Task: estimate the harmonic transition-state theory on optB88-vdW//rev-vdW-DF2 result for the reaction SiI* + H* → HI* + Si* on Si-terminated tetragonal MoSi2(112) (remark: the same calculation in rev-vdW-DF2 missed its lab check on barriers; only an estimate, as no saddle converged).
Answer: log₁₀(k_−1/s⁻¹), reverse step, per site with θ = 1 for each reacting adsorbate, T = 300 °C 11.7

Task: estimate the harmonic transition-state theory on RPBE//rev-vdW-DF2 result for the reaction SiCl3CH3* → SiCl2CH3* + Cl* on Si-terminated HfSi(210) (axes b < c < a).
Answer: log₁₀(k_−1/s⁻¹), reverse step, per site with θ = 1 for each reacting adsorbate, T = 300 °C -4.4 and log10 of the reactive sticking coefficient at 300 °C -9.4